DFT results

NbSSe [#6], two-dimensional structure, N = 2 layers by PBE+rVV10L → vacuum work function 5.85 eV
(010) CuIn₂ surface [#12], 3.5 Å thin film by PBE → vacuum work function 3.84 eV
AuAg₃, (0001) thin film, thickness ~7 Å, In replacing the outermost Ag atoms by PBE → vacuum work function 3.98 eV
(110) RuNiSi₂ surface [#123], 6.2 Å thin film by PBE → vacuum work function 4.72 eV
(010) Sr₂CuO₃ surface [#71], 5.9 Å thin film by PBEsol → vacuum work function 3.41 eV
ZrSiS [P4/nmm], (100) surface, 16.0 Å film by r2SCAN → vacuum work function 4.61 eV
ZrNbCN [R3m], (11-20) surface, 6.4 Å film by r2SCAN → vacuum work function 3.32 eV
(110) FeNiP₄ surface [#10], 10.0 Å thin film by r2SCAN (remark: doubtful) → vacuum work function 5.16 eV
WSSe, Bi substituting for Se in a sheet, 14.3% Bi by PBEsol (remark: doubtful) → vacuum work function 4.66 eV
(0001) hexagonal TaSi₂ surface, 10.9 Å thin film by LDA → vacuum work function 4.28 eV [experiment: TaSi2 (P6222): work function 4.71 eV (298 K)]
(001) C49 HfGe₂ surface, 3.8 Å thin film by vdW-DF → vacuum work function 4.27 eV
(112̄0) TaNbC₂ surface [#187], 6.0 Å thin film by r2SCAN → vacuum work function 3.82 eV
(010) PtPdCu₂ surface [#12], 8.2 Å thin film by PBE → vacuum work function 4.78 eV
(100) ScNi₂Si₂ surface [#139], 3.8 Å thin film by r2SCAN → vacuum work function 4.57 eV
NiAl3 [Pnma], (010) surface, 11.0 Å film by optB88-vdW → vacuum work function 3.82 eV
(001) ThB₁₂ surface [#225], 11.3 Å thin film by PBEsol → vacuum work function 4.99 eV
(101) FeCu₄Al₅ surface [#123], 5.7 Å thin film by LDA (remark: doubtful) → vacuum work function 4.39 eV
(112̄0) Sr₂N surface [#166], 5.7 Å thin film by PBE → vacuum work function 1.95 eV
PdNiGaAl [P4mm], (110) surface, 6.2 Å film by PBEsol → vacuum work function 4.82 eV
RuCoAl2 [P4/mmm], (110) surface, 6.2 Å film by PBEsol → vacuum work function 4.89 eV
(112̄0) NiAs-type NiBi surface, 8.2 Å thin film by PBEsol → vacuum work function 4.37 eV
PdCrSb₂, (101̄0) thin film, thickness ~7 Å, P replacing the outermost Sb atoms by AM05 → vacuum work function 4.78 eV
(111) L12 Fe₃Ga surface [#221], 8.3 Å thin film by PBE → vacuum work function 4.59 eV
(110) PbBi surface [#123], 9.8 Å thin film by PBEsol → vacuum work function 3.78 eV
Ta₂Te [#129], two-dimensional structure, N = 2 layers by LDA → vacuum work function 4.04 eV
CoNiSi2 [Pmc21], (010) surface, 11.5 Å film by LDA → vacuum work function 4.15 eV
PtAsF [#156], two-dimensional structure, N = 5 layers by rev-vdW-DF2 (remark: doubtful) → vacuum work function 4.31 eV
(110) RhAl₃ surface [#123], 4.0 Å thin film by PBE → vacuum work function 4.44 eV
(112̄0) TiTaAlC surface [#186], 4.6 Å thin film by PBE → vacuum work function 3.78 eV
LiZn [Pm-3m], (110) surface, 10.7 Å film by PBEsol → vacuum work function 3.59 eV
(111) NiSi₂ surface [#225], 15.7 Å thin film by PBEsol → vacuum work function 4.65 eV [experiment: NiSi2 (Fm-3m): work function 5.03 eV]
(110) Heusler MnRh₂Ge surface [#225], 6.4 Å thin film by PBEsol → vacuum work function 4.70 eV